Simulation summary

tetragonal BaMgBeAl2N4 in No. 84 | r²SCAN | calculated bandgap energy 2.79 eV
trigonal CsLa2RuTe2 in No. 164 | r²SCAN | enthalpy of formation -0.93 eV per atom
trigonal Li6LaYAs4 in No. 164 | optB86b-vdW | crystallographic density D_x 4.35 g/cm3 | decomposition energy ΔE_d (compound minus competing phases) 2 meV atom⁻¹
UCoGeH2 in P63/mmc, (11-24) surface | PBEsol | γ_surf 1.78 J m-2
TaO(AsO4) in Cmc21 | HSE06 | enthalpy of formation -2.14 eV per atom
cubic Au in No. 225 | r2SCAN+rVV10 | magnetization M 0.00 μB/atom
orthorhombic MnNiP in No. 62 | r²SCAN | magnetization M 0.00 μB/atom
triclinic Ca16Ti15TeO48 in No. 2, spin-unpolarized | r2SCANh | calculated bandgap energy 1.46 eV
hexagonal Sc5Pt9Si7 in No. 174, (10-10) face | r²SCAN | γ_surf 1.81 J m-2
GaRe2O6 in P-31m, (11-22) surface | r²SCAN | work function 5.05 eV
tetragonal Li3Cd6In3Te4Se8 in No. 81, (102) face | r2SCAN+rVV10 | γ_surf 0.54 J m-2
AgMg3GaTe5 in P21 | r2SCAN+rVV10 | shear modulus 14 GPa | elastic modulus (E) 37 GPa
orthorhombic CaSc4InN3 in No. 63 | r²SCAN | mean atomic volume 16.6 A^3/atom
tetragonal ThSiO4 in No. 88, (001) face | r²SCAN | ionisation energy 6.81 eV
orthorhombic Zr5In7Ga5Sn3 in No. 22 | LDA | crystallographic density D_x 8.34 g/cm3 | decomposition energy ΔE_d (compound minus competing phases) 18 meV atom⁻¹ | DOS at the Fermi level 0.23 per eV per atom
chalcopyrite CaGeN2 | DD-RSH-CAM with spin-orbit coupling | calculated bandgap energy 4.44 eV
orthorhombic SnSe in No. 62 | HSE06 | calculated E_g (direct) 1.08 eV | calculated fundamental gap including spin–orbit effects 0.90 eV; vs expt.: smallest direct gap 1.3 eV, band gap 0.9 eV (orthorhombic)
rhombohedral Co3Sn2S2 in No. 166 | r²SCAN | enthalpy of formation -0.29 eV per atom
orthorhombic SiC in No. 58 | HSE06 | enthalpy of formation -0.23 eV per atom; vs expt.: SiC (cubic, beta, F-43m): formation enthalpy -65.3 kJ/mol, or -0.338 eV/atom (298.15 K)
Zr15WO9N16 in R3 | r²SCAN | crystallographic density D_x 6.12 g/cm3 | cohesive energy per atom 7.06 eV per atom
LiNiVO4 in P2/c | r2SCAN+U | mean atomic volume 9.8 A^3/atom
HfPd2 in I4/mmm, interstitial He | r²SCAN | E_bind (single He interstitial) -3.09 eV | ΔV_rel(He_i) 9.5 Å^3 | ΔM_tot of the cell on adding one He atom 0.00 μB
monoclinic ordered CoGe0.3Si0.7 in No. 4 | r²SCAN | K_0 224 GPa
triclinic CrZr15O7N17 in No. 1 | r²SCAN | crystallographic density D_x 5.69 g/cm3 | decomposition energy ΔE_d (compound minus competing phases) 59 meV atom⁻¹ | cohesive energy per atom 6.95 eV per atom
FeCo3Sb4 in C2/m | r²SCAN (remark: the magnetic order is undecided) | maximum local magnetic moment 2.61 μB | J_s 0.00 T | absolute value of the spin polarization at E_F 0.00 % | lowest energy among non-FM spin configurations, referenced to FM -4 meV per magnetic atom
monoclinic Ca4GeSeS4 in No. 12 | r2SCAN+rVV10, for its lowest face | surface energy 0.58 J m-2 | E_vac − E_VBM for this surface 3.91 eV
Nb7C3N6 in P-31m | r²SCAN | magnetization M 0.00 μB/atom
tetragonal Cs3Ca2F7 in No. 139 | r²SCAN | enthalpy of formation -3.60 eV per atom
triclinic Ca7Y8Mn8GeNb8O48 in No. 1, neutral Nb vacancy (V_{Nb}), Nb-rich regime | r²SCAN | defect formation enthalpy ΔH_f 4.85 eV
cubic Ba2TiTaO6 in No. 225, (211) face | r²SCAN | work function 2.49 eV
SrBi2O4 in C2/m | r2SCAN+rVV10 | K_0 31 GPa
orthorhombic Sc2BO in No. 63, (101) face | r²SCAN | γ_surf 1.45 J m-2